We ran PET-OMat-S (machine-learned potential) on Co5Ru in C2/m ((100) biaxial strain, ε = -3%) and found that its V/N is 10.8 Å³/atom.
When Sr2CoVO6 in P4/mmm is calculated with DFT-PBEsol, the electronic DOS in a window of about ±0.2 eV centered on the Fermi energy is 0.414 states/eV per atom, the spin polarization near EF is -57.93 % and the maximum atom-resolved spin moment is 1.586 μB.
We ran PBE0@PBE on BaTe in Fm-3m (on the lattice of BaSe) and found that its computed Eg^dir is 2.866 eV.
We ran DFT-PBEsol on Mg4SnZnO6 in P2/m (at 4 GPa) and found that its conduction-band effective mass is 0.51 m_0.
We ran DFT (r2SCAN) on Cu2OSe in P-6m2 (remark: doubtful: it includes the strain energy of another functional's geometry) and found that its formation energy is -0.14 eV/atom.
We ran GFN1-xTB (tight binding) on Bi3SbTe6 in R3m and found that its V/N is 30.2 Å³/atom.
When Cr2ScCuSe6 in R3 is calculated with DFT-PBE (remark: doubtful: it includes the strain energy of another functional's geometry), the formation energy is -0.67 eV/atom.
We ran DFT (r2SCAN) on BiInCo4 in P-6m2 and found that its computed Eg is 0.00 eV.
We ran PET-OMAD-S (machine-learned potential) on a 2D sheet of BiSbBr6 and found that its lowest optical phonon frequency at Γ (imaginary shown as negative) is 28.14 cm^-1.
When CoRu4 in R-3m ((0001) biaxial strain, ε = +1.2%) is calculated with DFT-PBE, the electronic DOS in a window of about ±0.2 eV centered on the Fermi energy is 1.321 states/eV per atom, the spin polarization near EF is -8.00 %, the maximum atom-resolved spin moment is 1.534 μB, the strain energy per atom is 7.424 meV atom⁻¹ and the avg. in-plane stress (+ = tension) is 7.130 GPa.
We ran DFT-PBEsol on AlSc2N3 in P-3m1 (uniaxially strained by +2% along [1-100]) and found that its unit cell dimension a is 3.120 Å, its cell parameter along the c axis is 7.465 Å, its crystallographic density Dx is 4.246 g/cm^3, its nearest-neighbor distance averaged over all atoms is 2.148 Å, its smallest first-neighbour distance of scandium is 2.204 Å and its first-shell Sc bond distance (max.) is 2.235 Å.
We ran PET-OMat-S (machine-learned potential) on ZnAg2O2 in P21/c ((100) biaxial strain, ε = -1%) and found that its strain energy per atom is 1.019 meV atom⁻¹ and its avg. in-plane stress (+ = tension) is -1.065 GPa.
When GeSi3O8 in C2 (in the SnSi3O8 lattice) is calculated with PBE+rVV10L+U, the conduction-band effective mass is 0.61 m_0.
When Nb2CdSe6 in P42/mnm is calculated with DFT-PBE, the crystallographic density Dx is 5.458 g/cm^3, the nearest-neighbor distance averaged over all atoms is 2.547 Å, the unit cell dimension a is 6.443 Å, the cell parameter along the c axis is 11.32 Å and the average distance from the Cd site to its 6 nearest neighbors is 2.853 Å.
When NbTa4HfC6 in P3m1 is calculated with DFT-PBEsol, the unit cell dimension a is 3.160 Å, the cell parameter along the c axis is 15.48 Å, the crystallographic density Dx is 13.24 g/cm^3 and the nearest-neighbor distance averaged over all atoms is 2.226 Å.
When CrSrGe3O9 in Cc is calculated with DFT (r2SCAN), the maximum atom-resolved spin moment is 2.060 μB.